Task: estimate the PBEsol ΔSCF on r2SCAN+rVV10 geometries result for a Br atom (bonded to Si, and to Ru of the surface; one of 3 alike) of intact adsorbed SiBr4 on pristine Ru(0001) (0.99 nm⁻² coverage) (remark: its lab check passed, but had no case like this; at best metastable, as a reacted form is lower).
Answer: Br 3d5/2 core-level binding energy relative to E_F (calibrated against one experimental peak) 70.09 eV

Q: What does RPBE-D3//r2SCAN+rVV10 give for CO adsorbed on F-terminated Si(111), with one F on each top Si atom (non-dissociative adsorption, θ = 0.87 nm⁻²) (remark: not checked against measurements; an idealized termination)?
A: The energy of adsorption, negative when adsorption is favorable is -0.09 eV.

Q: What does r2SCAN give for a Ga atom (bonded to 4 O; 2.47 Å from the defect) at interstitial H (charge -1; as a hydroxyl; nearest metals Ga at 2.5 Å, Zn at 2.5 Å, Zn at 2.5 Å, Ga at 3.0 Å and Ga at 3.0 Å) in amorphous Ga-Zn oxide (Ga:Zn = 2:1) (remark: not checked against measurements; a learned potential made the glass; metals trap two of the electrons; includes a lasting rearrangement of the glass; without the cell's charged background, about 0.2 eV higher per unit of positive charge; with the core hole its sign may differ)?
A: The Ga 1s BE shift (initial state only) vs. mean Ga BE of the defect-free film is 0.03 eV and the Ga 1s binding energy shift without final-state effects, relative to the same atom in the absence of the defect is 0.21 eV.

Task: estimate the transition-state theory with Eckart tunneling on r2SCAN-D4//ωB97X-D3(BJ) result for the gas-phase ligand exchange SiH3N(CH3)2 + TiCl4 → SiH2ClN(CH3)2 + TiHCl3 (remark: not checked against measurements).
Answer: base-10 logarithm of the limiting high-pressure rate constant k_∞ in cm³ molecule⁻¹ s⁻¹ at 100 °C -23.8, base-10 logarithm of the limiting high-pressure rate constant k_∞ in cm³ molecule⁻¹ s⁻¹ at 200 °C -22.2, base-10 logarithm of the limiting high-pressure rate constant k_∞ in cm³ molecule⁻¹ s⁻¹ at 300 °C -21.1 and base-10 logarithm of the limiting high-pressure rate constant k_∞ in cm³ molecule⁻¹ s⁻¹ at 400 °C -20.3